DFT results

MgV2Te4 [C2/m] | SOGGA | E_f -0.42 eV/atom
Cl2HfI4Rb2 [C2/m], -0.5% uniaxial deformation along [100] | HSEsol (remark: without LO-TO splitting) | ω_max(Γ) 299 cm-1